MnNbZr (Imma, orthorhombic) (+1.6% [001] uniaxial strain, lateral dimensions fixed) was studied in DFT (PBE), where its mean nearest-neighbor separation equals 2.736 angstrom, its shortest Nb–neighbor distance in the first coordination shell equals 2.628 angstrom and its longest Nb bond length in the first coordination shell equals 3.102 angstrom.
Within DFT (PBE), a 2D sheet of In2TeSe (in-plane strain: +1%, biaxial) is found to have a mean nearest-neighbor separation of 2.788 angstrom, a vertical distance between the top and bottom atoms of 5.434 angstrom, a shortest Te–neighbor distance in the first coordination shell of 2.859 angstrom and a longest Te bond length in the first coordination shell of 2.859 angstrom.
theta-Al2O3 (C2/m, monoclinic) (under +1.5% shear between [010] and [100]) was studied in DFT (LDA), where its mean nearest-neighbor separation equals 1.782 angstrom, its shortest O–neighbor distance in the first coordination shell equals 1.754 angstrom and its longest O bond length in the first coordination shell equals 1.989 angstrom.
Within DFT (r2SCAN), Zn2Th (P6/mmm, hexagonal) (in the ThNi2 lattice) is found to have a mean nearest-neighbor separation of 2.574 angstrom and a ⟨dNN⟩ (Zn site, 3-fold coordination) of 2.353 angstrom.
Within DFT (PBE), SnInNi2 (Fm-3m, cubic) (ε_biax = +2% in the (001) plane, all other strains zero) is found to have a mean nearest-neighbor separation of 2.778 angstrom, a shortest In–neighbor distance in the first coordination shell of 2.778 angstrom and a longest In bond length in the first coordination shell of 2.778 angstrom.
Within PBE+D3(BJ), WMo2ReS8 (P3m1) (+2% biaxial strain in the (0001) plane, other dimensions held) is found to have a mean nearest-neighbor separation of 2.410 angstrom, a shortest Re–neighbor distance in the first coordination shell of 2.389 angstrom and a longest Re bond length in the first coordination shell of 2.391 angstrom.
Within DFT (PBE), Cr2Mo4CN (P-3m1, trigonal) (in the Ti4Cr2CN lattice) (remark: doubtful) is found to have a mean nearest-neighbor separation of 2.268 angstrom and a ⟨dNN⟩ (Mo site, 3-fold coordination) of 2.116 angstrom.
SnSrO3 (I4/mcm, tetragonal) (in the SrTiO3 lattice) was studied in DFT (PBE), where its mean nearest-neighbor separation equals 2.095 angstrom and its ⟨dNN⟩ (Sn site, 6-fold coordination) equals 2.004 angstrom.
Within DFT (PBEsol), ZnGa (P-6m2, hexagonal) (in the CdZn lattice) is found to have a mean nearest-neighbor separation of 2.919 angstrom and a ⟨dNN⟩ (Ga site, 12-fold coordination) of 2.924 angstrom.
Ruddlesden–Popper NiK2F4 (under +1.5% shear between [100] and [001]) was studied in DFT (PBE), where its mean nearest-neighbor separation equals 2.212 angstrom, its shortest Ni–neighbor distance in the first coordination shell equals 2.024 angstrom and its longest Ni bond length in the first coordination shell equals 2.033 angstrom.
Within DFT (PBE), a 2D sheet of BiSbSTe2 (in-plane strain: -0.5%, biaxial) is found to have a mean nearest-neighbor separation of 2.970 angstrom, a vertical distance between the top and bottom atoms of 7.065 angstrom, a shortest Bi–neighbor distance in the first coordination shell of 2.978 angstrom and a longest Bi bond length in the first coordination shell of 3.061 angstrom.
Within DFT (r2SCAN), AgLuSe2 (P212121, orthorhombic) (+2.4% [100] uniaxial strain, lateral dimensions fixed) is found to have a mean nearest-neighbor separation of 2.747 angstrom, a shortest Se–neighbor distance in the first coordination shell of 2.719 angstrom and a longest Se bond length in the first coordination shell of 2.850 angstrom.
Co3Pt2Fe3 (P-4m2, tetragonal) (ε_biax = +1% in the (001) plane, all other strains zero) was studied in DFT (PBE), where its mean nearest-neighbor separation equals 2.614 angstrom, its shortest Pt–neighbor distance in the first coordination shell equals 2.607 angstrom and its longest Pt bond length in the first coordination shell equals 2.663 angstrom.
AgO2 (Fd-3m) (on the lattice of CuO2) was studied in DFT (PBE), where its mean nearest-neighbor separation equals 2.068 angstrom and its ⟨dNN⟩ (Ag site, 6-fold coordination) equals 2.068 angstrom.
Ge5SiP6 (Cm) (+2.4% uniaxial strain along [100], other dimensions held) was studied in PBE+D3(BJ), where its mean nearest-neighbor separation equals 2.350 angstrom, its shortest Ge–neighbor distance in the first coordination shell equals 2.364 angstrom and its longest Ge bond length in the first coordination shell equals 2.501 angstrom.
YLaN2 (C2/m, monoclinic) (under +1.5% shear between [010] and [001]) was studied in DFT (PBE), where its mean nearest-neighbor separation equals 2.483 angstrom, its shortest La–neighbor distance in the first coordination shell equals 2.538 angstrom and its longest La bond length in the first coordination shell equals 2.680 angstrom.
ScAs2S4I (P4/mmm, tetragonal) (in the ScSb2S4I lattice) was studied in DFT (r2SCAN), where its mean nearest-neighbor separation equals 2.664 angstrom and its ⟨dNN⟩ (As site, 4-fold coordination) equals 2.545 angstrom.
Within DFT (PBE), NbYO4 (P21/c, monoclinic) (+2.4% [001] uniaxial strain, lateral dimensions fixed) is found to have a mean nearest-neighbor separation of 2.030 angstrom, a shortest Nb–neighbor distance in the first coordination shell of 1.951 angstrom and a longest Nb bond length in the first coordination shell of 2.091 angstrom.
Within DFT (PBE), a 2D sheet of SnO (uniaxially strained in-plane by +2.25%, normal to a shortest lattice vector) is found to have a mean nearest-neighbor separation of 2.244 angstrom, a vertical distance between the top and bottom atoms of 2.358 angstrom, a shortest O–neighbor distance in the first coordination shell of 2.244 angstrom, a longest O bond length in the first coordination shell of 2.270 angstrom and an in-plane transverse strain of -2.329 %.
Within PBE+D3(BJ), 1T-TaS2 (P-3m1) (+1% uniaxial strain along [1-100], other dimensions held) is found to have a mean nearest-neighbor separation of 2.467 angstrom, a shortest Ta–neighbor distance in the first coordination shell of 2.467 angstrom and a longest Ta bond length in the first coordination shell of 2.472 angstrom.
In3GaTeSe3 (P3m1) (+1.5% shear strain between [11-20] and [1-100]) was studied in PBE+D3(BJ), where its mean nearest-neighbor separation equals 2.646 angstrom, its shortest Te–neighbor distance in the first coordination shell equals 2.799 angstrom and its longest Te bond length in the first coordination shell equals 2.799 angstrom.
Within DFT (r2SCAN), Zr2TaNbSi4 (P2/m) (+2% biaxial strain in the (100) plane, other dimensions held) is found to have a mean nearest-neighbor separation of 2.639 angstrom, a shortest Si–neighbor distance in the first coordination shell of 2.611 angstrom and a longest Si bond length in the first coordination shell of 2.723 angstrom.
Pt8MoHf (P-1, triclinic) (+2.4% [001] uniaxial strain, lateral dimensions fixed) was studied in DFT (PBEsol), where its mean nearest-neighbor separation equals 2.750 angstrom, its shortest Mo–neighbor distance in the first coordination shell equals 2.756 angstrom and its longest Mo bond length in the first coordination shell equals 2.824 angstrom.
HfGeO4 (I-4m2, tetragonal) (in the HfTiO4 lattice) was studied in DFT (PBE), where its mean nearest-neighbor separation equals 1.959 angstrom and its ⟨dNN⟩ (Ge site, 6-fold coordination) equals 1.963 angstrom.